DFT results

Formula  Space group  Method  E_form [eV per atom]
copper tungsten molybdenum oxide Cu4W3MoO16  No. 1  r²SCAN+U  -1.70
Er-Mn compound ErMn2  No. 194  DFT (r2SCAN)  -0.11
Chevrel-phase lead molybdenum sulfide  -  DFT (r2SCAN)  -0.80
barium platinum gold nitride Ba6Pt2AuN  No. 146  DFT (r2SCAN)  -0.66
La2SnSi  P21/m  DFT (r2SCAN)  -0.82
Sc-Mn-Ga compound Sc3MnGa2  No. 65  DFT (r2SCAN)  -0.48
scandium niobium germanide Sc2Nb3Ge4  No. 14  DFT (r2SCAN)  -0.78
RuAl5  P-62m  DFT (r2SCAN)  -0.33